| Crystal | Space group | System | Functional | Remark | Result | experimental value |
|---|---|---|---|---|---|---|
| F8 In1 Li2 Ni1 | Cmmm, #65 | - | HSE12 | - | largest local magnetic moment (spin contribution) 0.922 Bohr magnetons | - |
| Sc1 Si1 Te3 | R-3, #148 | - | rev-vdW-DF2 | - | volume 30 A^3/atom | - |
| Nb3Ru4Al | R-3m | on the lattice of Nb3Ru4In | PET-MAD-S 1.6 (machine-learned potential) | - | bulk modulus 171 GPa | - |
| Ti4SnC2Se | P-6m2 | at 10 GPa | r2SCAN | - | volume 13 A^3/atom | - |
| PtPd3 | Cmmm | - | PBEsol | - | computed E_gap 0.0 eV | - |
| Ba1 Ni1 O2 | P3121, #152 | - | rigid-ion Morse (force field) | - | bulk modulus 74 GPa | - |
| Pt5 Ta1 | P-62m, #189 | - | BEEF-vdW | - | electronic density of states near the Fermi level (within about 0.2 eV) 0.726 states/eV per atom | - |
| Ga2 Lu1 O6 Sc1 | P-3, #147 | - | mBEEF | - | computed minimum direct band gap 3.482 eV | - |
| SiH3BrClF | Pnma | - | r2SCAN+rVV10 | - | ΔE_f -0.6 eV/atom | - |
| ordered Sn0.25Ge0.75Se0.75Te0.25 | Pm, #6 | under +1.12% shear between [010] and [100] | GW (G0W0 from PBE) | - | computed minimum direct band gap 0.980 eV | - |
| Co1 Sc6 Se2 | P-62m, #189 | - | SevenNet-0 (machine-learned potential) | - | bulk modulus 84 GPa | - |
| Al4 Ni1 | I4/m, #87 | -2.4% (001) biaxial strain | HSE06 | - | electronic density of states near the Fermi level (within about 0.2 eV) 0.329 states/eV per atom; total energy per atom referenced to zero strain 12.07 meV atom⁻¹; mean in-plane stress (negative in compression) -6.045 GPa | - |
| Mo2S2SeTe | - | sheet | r2SCAN | doubtful | electron affinity 4.4 eV | - |
| F6 H1 Pd1 | C2/m, #12 | +1.5% (001) biaxial strain | r2SCAN+D3(BJ) | doubtful: the average over energy may be far from the value at the Fermi level itself, and can even change the other way | electronic density of states near the Fermi level (within about 0.2 eV) 0.663 states/eV per atom | - |
| Co4Pt5Ni | P4/mmm | at 1.5 GPa | BEEF-vdW | - | volume 14 A^3/atom | - |
| Br6 C6 | P21/c, #14 | - | r2SCAN+D3(BJ) | doubtful | hole eff. mass (directional harmonic avg.) 1.552 m0 | - |
| Na2 O6 Te1 Zr1 | R-3, #148 | - | PBEsol | - | ΔE_f -2.1 eV/atom | - |
| As1 Hf1 Ni6 | P4/mmm, #123 | - | r2SCAN | - | electronic density of states near the Fermi level (within about 0.2 eV) 0.467 states/eV per atom | - |
| Al1 Na1 Se4 Zn2 | I-42m, #121 | - | WC | doubtful: it includes the strain energy of another functional's geometry | ΔE_f -0.8 eV/atom | - |
| C14H18Ag2Cl4N2 | C2/m, #12 | - | r2SCAN+D3(BJ) | doubtful | hole eff. mass (directional harmonic avg.) 2.893 m0 | - |
| Au1 Mn5 Pt4 | P4/mmm, #123 | FM | BLYP | doubtful: it includes the strain energy of another functional's geometry | ΔE_f -0.3 eV/atom | - |
| C40 CrSi2 | P6222 | -1.5% biaxial strain in the (0001) plane | TASK | - | computed minimum direct band gap 0.925 eV | unstrained CrSi2 (P6222): smallest direct gap 0.67 eV (optical absorption) |
| C1 Mo1 O2 Sr1 | P4/mmm, #123 | - | HSE06 | - | computed E_gap 0.0 eV | - |
| Co2Fe2Ni3 | Cm | - | r2SCAN | - | computed E_gap 0.0 eV | - |